Within r2SCAN-D4//ωB97X-D3(BJ), the gas-phase reaction Si(CH3)3(N(CH3)2) + cyclo[OSiH2OSiH2OSiH2OSiH2] → Si(CH3)3(OSiH2OSiH2OSiH2OSiH2N(CH3)2) (second reactant: a molecular model of a siloxane ring of four Si; surface modeled: silica) (remark: not checked against measurements) is found to have an enthalpy of reaction at 298 K of -35.4 kJ/mol.

the gas-phase reaction Al(C2H5)2(CH3) → AlH(C2H5)(CH3) + C2H4 was studied in ωB97M-V//PBE0-D3(BJ) (remark: this method missed its lab check), where its reaction enthalpy at 298 K equals 120.5 kJ/mol.

the gas-phase reaction BH2N(C(CH3)(NCH3))(CH3) → BH2N(C(CH3)(N))(CH3) + CH3 was studied in ωB97M-V//PBE0-D3(BJ) (remark: not checked against measurements), where its reaction enthalpy at 298 K equals 316.7 kJ/mol.

the gas-phase reaction Ru(EtCp)(dmpd) + Si(OH)4 → Ru(OSi(OH)3)(dmpd) + EtCpH (second reactant: a molecular model of a silanol, in a model with no Si-H; surface modeled: silica; EtCpH: 1-ethylcyclopentadiene, dmpd: 2,4-dimethylpentadienyl) was studied in ωB97M-V//ωB97X-D3(BJ) (remark: not checked against measurements; the new group bends back onto the metal, which a surface may not allow), where its enthalpy of reaction at 298 K equals 190.9 kJ/mol, its ΔG of reaction at 100 °C and 1 bar equals 183.0 kJ/mol, its ΔG of reaction at 200 °C and 1 bar equals 181.8 kJ/mol, its ΔG of reaction at 300 °C and 1 bar equals 180.8 kJ/mol and its ΔG of reaction at 400 °C and 1 bar equals 179.9 kJ/mol.